the Ni-Pt compound Ni5Pt in Cmmm was studied in r²SCAN, where its mean E_vac for a set of vacancies equals 1.21 eV.